{"compound": "RuCp2 adsorbed on a free monolayer of h-BN", "system": "undissociated, 0.74 molecules/nm²", "method": "r2SCAN+rVV10", "smallest interatomic distance between non-bonded adsorbate H and surface B atoms [Å]": 2.76}